| crystal | space group | system | functional | remark | result | measured |
|---|---|---|---|---|---|---|
| Sn2MnO2Cl2 | C2/m, No. 12 | ultrathin sheet, 1L | rVV10 | not the ground state | cleavage energy 0.38 J m-2 | - |
| chalcopyrite InCuSe2 | I-42d, No. 122 | point defect Ni_Cu, doped with 10% nickel | PBEsol+DMFT | - | largest paramagnetic-state d-shell local moment at long times 0.921 μB; maximum short-time (τ = 0) d-shell moment 1.038 μB | - |
| Sn4Ni3PdSr2 | P-4m2, No. 115 | point defect V_Sr^0, 30-site supercell | HSE03 | - | near-Fermi-level density of states (DOS, window half-width ≈ 0.4 eV) 0.502 states/eV per atom | - |
| Pd9VTi2 | P4/mmm, No. 123 | - | r2SCAN+rVV10 | - | near-Fermi-level density of states (DOS, window half-width ≈ 0.4 eV) 0.428 states/eV per atom; DOS spin polarization near E_F 43.19 %; maximum local spin moment 1.901 μB | - |
| BaTiO3 | Amm2 | Te substituting for Ti, 1 in 6 | HSE06 | - | calculated largest gap near E_F 3.183 eV; calculated energy gap between occupied and unoccupied states 3.183 eV | undoped BaTiO3 (tetragonal, P4mm): band gap 3.2 eV |
| Pd3Ge | I4/mcm, No. 140 | point defect V_Ge^0, 32-site supercell | r2SCAN | - | average outward movement of the atoms coordinating the defect site 0.003 angstrom; greatest distance moved by any host atom 0.112 angstrom | - |
| Nb5Mo4 | P-3m1 | - | PET-MAD-S 1.6 (machine-learned potential) | - | G_H 55.99 GPa; Hill-averaged Young's modulus 148.8 GPa; Poisson's ratio ν_H in the Hill approximation 0.329; longitudinal wave velocity of the polycrystalline aggregate 4.894 km s⁻¹; polycrystalline shear wave velocity 2.470 km s⁻¹; θ_D from the mean sound velocity 320.3 K | - |
| marcasite-type NiSe2 | Pnnm, No. 58 | (100)-oriented surface, t_film = 9.7 Å | r2SCAN | - | work function Φ 5.16 eV | - |